Simulation summary

| formula | case | functional | remark | log10 of the forward rate constant from the adsorbed state (s⁻¹) at 250 °C |
|---|---|---|---|---|
| a-SiO2 with an OH site density of 4.1 sites/nm² | reaction O-[C4H12NSi]* + MoCp2H2 → O-MoH(C5H5)2* + [C4H12NSi]H (MoCp2H2 = bis(cyclopentadienyl)dihydridomolybdenum) at a full inhibitor layer of bis(dimethylamino)dimethylsilane (bound by SiMe2(NMe2)2 + H* → SiC4H12N* + C2H7N; 2.1 per nm²), less one molecule per cell,, 1.45 nm² supercell, gas pressure 10 Pa | transition-state theory on ωB97M-V//r2SCAN+rVV10 | not checked against measurements; an unconfirmed saddle; one patch of a glass that a learned potential made; the reference layer relaxed to a lower form; the slab has a lower form; with estimated vibrations | -17.1 |